Ga vacancy near the Al2O3/As-terminated In0.5Ga0.5As(001) interface, 2.4 Å deep in In0.5Ga0.5As at the lower interface 2, As-terminated In0.5Ga0.5As(001)/Al2O3, 4 As neighbours by hybrid DFT (HSE06) (remark: one site in one model; the defect moves or rebonds away from this site) -> total spin moment in charge state -1 0.00 Bohr magnetons, shortest As-As distance across the vacancy in charge state -1 2.47 angstrom
amorphous GaZnO_x (Ga/Zn = 1/5), O atom (bonded to 1 Ga and 3 Zn at 1.87 to 2.14 Å), melt-quench model no. 5, without defects by DFT (r2SCAN) (remark: such values missed their lab check; a learned potential made the glass) -> ¹⁷O C_Q 2.32 MHz, electric field gradient asymmetry parameter 0.88
orthorhombic Hf0.5Zr0.5O2 slab between the (111) surfaces of two TiN electrodes, with a further 5.6 O atoms per square nanometre, interstitial F (2.4 Å into the orthorhombic Hf0.5Zr0.5O2 from the electrode's outer plane that the polarization points towards; nearest its centre are F at 0.0 Å, Hf at 2.1 Å and Hf at 2.1 Å) in a stack by PBEsol on r²SCAN geometries (remark: atoms' shifts narrowly missed their lab check; one small model of the interface; the oxide has a head-to-head domain wall) -> defect-induced initial-state Ti 2p core-level shift for one atom 2.6 Å from the defect center -0.08 eV, defect-induced initial-state O 1s core-level shift for one atom 2.6 Å from the defect center -0.10 eV, defect-induced initial-state Hf 4f core-level shift for one atom 2.7 Å from the defect center 0.09 eV, defect-induced initial-state O 1s core-level shift for one atom 2.7 Å from the defect center 0.01 eV, defect-induced initial-state Zr 3d core-level shift for one atom 3.1 Å from the defect center 0.09 eV, defect-induced initial-state O 1s core-level shift for one atom 3.1 Å from the defect center 0.01 eV
HfN (Fm-3m), Ti_Hf at the (111) CTB with a cation twin plane by PBEsol on r²SCAN geometries (remark: not checked against measurements; the reference site may not be converged) -> E_seg at the site nearest the fault plane, negative for binding 0.242 eV, E_seg at the most stable site near the fault, negative for binding 0.095 eV
zinc-blende GaAs (F-43m), Ta-for-Ga substitution (TaGa), charge +1, spin 1/2, about D2d symmetry, nucleus: As with 4 Ga at 2.45 to 2.46 Å, 4.7 Å from the atom with the most spin, mean of 8 alike by DD-PBE0 on HSE06 geometries (remark: the isotropic part lacks core polarization) -> isotropic hyperfine coupling to arsenic-75 2.01 MHz, b(⁷⁵As) (anisotropic hf term, A∥ = a + 2b) 0.68 MHz
hydroxylated wurtzite ZnO(0001), with 5.6 bridging OH per nm², surface O atom (bonded to H and Zn, and to In of the adsorbate; donating an H bond to O; 0.5 Å above the adsorbate-free surface's top heavy atom) beside the adsorbed product of the step O-InMe(dmp)* + H2O → O-In(OH)(dmp)* + CH4 (earlier: InMe2(dmp) binds at O-H and loses Me as CH4; dmp = 3-dimethylaminopropyl), coverage 0.92 per nm² by r²SCAN on r²SCAN+rVV10 geometries (remark: the slab has an unscreened polarization field; the product may have lower forms) -> net Bader charge of the oxygen atom in the ground state -1.34 e, O Bader charge (core-hole state, incl. hole charge) -0.91 e
m-HfO2, complex of a Sn-for-Hf substitution and an Y-for-Hf substitution (SnHf–YHf), charge +1, spin 1, about C1 symmetry, nucleus: Sn with 6 O at 2.00 to 2.13 Å, part of the defect, 4.52 Å from the atom with the most spin by hybrid DFT (HSE06) (remark: the isotropic part lacks core polarization) -> isotropic component of the tin-119 hyperfine tensor 51.3 MHz, ¹¹⁹Sn dipolar hyperfine coupling T (A∥ = a_iso + 2T) 3.02 MHz
amorphous oxide with a metal composition of In:Ga:Zn = 5:1:6, Zn atom (bonded to 4 O; 2.21 Å from the defect) at an O vacancy holding two H (charge 0; as two H on metals; the missing O was bonded to 4 Zn; nearest metals Zn at 1.9 Å, Zn at 1.9 Å, Zn at 1.9 Å, Zn at 2.2 Å and Ga at 3.5 Å) by DFT (r2SCAN) (remark: such values missed their lab check; a learned potential made the glass) -> ⁶⁷Zn quadrupolar coupling constant C_Q 35.3 MHz, electric field gradient asymmetry parameter 0.14